DFT results

- TaCl<sub>5</sub> [C2/m, no. 12]: MS2 formation enthalpy -1.41 eV atom⁻¹; vs experiment: formation enthalpy -205.05 kcal/mol (298 K, chlorination calorimetry)
- Zr<sub>3</sub>Al [Pm-3m, no. 221]: vdW-DF-cx elastic tensor component C<sub>33</sub> 156 GPa, elastic tensor component C<sub>44</sub> 79.4 GPa, elastic tensor component C<sub>66</sub> 79.4 GPa